Calculated properties

amorphous In-Ga-Zn oxide (In:Ga:Zn = 3:1:1), In atom (neighbours O at 2.10, 2.11, 2.20 and 2.21 Å; H at 1.82 Å; nearest metal In at 3.24 Å; 1.82 Å from the defect) at an O vacancy with one H 3.9 Å away (charge +1; as H on metal; the missing O was bonded to 1 In and 3 Zn; the metals nearest to the vacant site are Zn at 2.0 Å, Zn at 2.1 Å, Zn at 2.4 Å, In at 2.5 Å and In at 3.0 Å) by HSE06 ΔSCF on r2SCAN geometries (remark: not checked against measurements; a learned potential made the glass; without the cell's charged background, about 0.2 eV higher per unit of positive charge) -> indium 3d core-level binding energy minus its mean value in the film without defects 0.26 eV